- amorphous indium gallium zinc oxide with an atomic ratio of In:Ga:Zn = 1:4:1, O atom (bonded to 2 In, 1 Ga and 1 Zn at 1.92 to 2.27 Å), quenched structure 7, no defects: LAK on r2SCAN geometries (remark: such values missed their lab check; a learned potential made the glass) ¹⁷O quadrupole coupling constant (C_Q) -3.42 MHz
- a-In-Ga-O (cation ratio In:Ga = 1:2), O atom (bonded to 2 In and 1 Ga; 3.88 Å from the defect) at interstitial H (charge -1; as a hydroxyl; nearest metals Ga at 2.5 Å, Ga at 2.5 Å, Ga at 2.5 Å, Ga at 2.6 Å and In at 2.8 Å): DFT-r2SCAN (remark: such values missed their lab check; a learned potential made the glass; metals trap two of the electrons, and in HSE06 such forms are almost never as stable as charge +1; includes a lasting rearrangement of the glass) ¹⁷O quadrupole coupling constant (C_Q) 4.19 MHz, electric field gradient asymmetry parameter 0.25
- amorphous indium gallium zinc oxide with an atomic ratio of In:Ga:Zn = 2:1:3, O atom (bonded to 2 In and 2 Zn; 2.64 Å from the defect) at an O vacancy holding one H (charge +1; as H on metal; the missing O was bonded to 3 In and 1 Zn; nearest metals In at 2.0 Å, In at 2.1 Å, Zn at 2.5 Å, In at 2.6 Å and Zn at 3.2 Å): LAK on r2SCAN geometries (remark: such values missed their lab check; a learned potential made the glass) ¹⁷O quadrupole coupling constant (C_Q) -2.73 MHz
- amorphous Ga-Zn oxide (Ga:Zn = 2:1), O atom (bonded to 2 Ga and 1 Zn; 3.72 Å from the defect) at an O vacancy holding two H (charge 0; as two H on metals; the missing O was bonded to 2 Ga and 1 Zn; nearest metals Ga at 1.7 Å, Ga at 1.9 Å, Zn at 2.0 Å, Zn at 3.0 Å and Ga at 3.1 Å): DFT-r2SCAN (remark: such values missed their lab check; a learned potential made the glass) ¹⁷O quadrupole coupling constant (C_Q) 5.76 MHz, electric field gradient asymmetry parameter 0.41
- a-In-Zn-O (cation ratio In:Zn = 2:1), O atom (bonded to 4 Zn; 3.57 Å from the defect) at interstitial H (charge -1; as a hydroxyl; nearest metals Zn at 2.4 Å, Zn at 2.5 Å, Zn at 2.5 Å, Zn at 2.6 Å and In at 3.0 Å): LAK on r2SCAN geometries (remark: such values missed their lab check; a learned potential made the glass; it may ionize in a larger cell; metals trap two of the electrons, and in HSE06 such forms are almost never as stable as charge +1) ¹⁷O quadrupole coupling constant (C_Q) 1.04 MHz
- amorphous indium gallium zinc oxide with an atomic ratio of In:Ga:Zn = 3:1:1, O atom (bonded to 2 In, 1 Ga and 1 Zn; 3.55 Å from the defect) at an O vacancy (charge 0; the missing O was bonded to 3 In and 1 Zn; nearest metals In at 2.0 Å, In at 2.1 Å, Zn at 2.5 Å, In at 2.7 Å and Zn at 2.9 Å): LAK on r2SCAN geometries (remark: such values missed their lab check; a learned potential made the glass; it may ionize in a larger cell; the sign means little, as η is near 1) ¹⁷O quadrupole coupling constant (C_Q) -2.03 MHz
- a-Ga-Zn-O (cation ratio Ga:Zn = 1:5), O atom (bonded to 4 Zn at 1.92 to 2.12 Å), quenched structure 4, no defects: r2SCAN with semicore states (remark: such values missed their lab check; a learned potential made the glass) ¹⁷O quadrupole coupling constant (C_Q) 1.54 MHz
- a-In-Ga-O (cation ratio In:Ga = 1:5), O atom (bonded to 4 Ga; to 3 Ga without the defect; 2.89 Å from the defect) at an O vacancy holding one H (charge -1; as H on metal; the missing O was bonded to 1 In and 2 Ga; nearest metals Ga at 1.7 Å, In at 1.9 Å, Ga at 2.1 Å, Ga at 3.1 Å and Ga at 3.6 Å): HSE06 on r2SCAN geometries (remark: such values missed their lab check; a learned potential made the glass; metals trap two of the electrons, and in HSE06 such forms are almost never as stable as charge +1) ¹⁷O quadrupole coupling constant (C_Q) -2.86 MHz
- a-In-Ga-O (cation ratio In:Ga = 2:1), O atom (bonded to 2 In and 2 Ga; 3.54 Å from the defect) at two interstitial H from a split H2 (charge 0; as one H on metal and a hydroxyl; the metals nearest to either H are In at 1.8 Å, Ga at 2.6 Å, In at 2.7 Å, In at 2.7 Å and In at 2.8 Å): DFT-r2SCAN (remark: such values missed their lab check; a learned potential made the glass) ¹⁷O quadrupole coupling constant (C_Q) -3.30 MHz, electric field gradient asymmetry parameter 0.37
- amorphous Ga-Zn oxide (Ga:Zn = 5:1), O atom (bonded to 2 Ga and 1 Zn at 1.80 to 2.07 Å), defect-free, quenched sample 4: LAK on r2SCAN geometries (remark: such values missed their lab check; a learned potential made the glass) ¹⁷O quadrupole coupling constant (C_Q) -3.78 MHz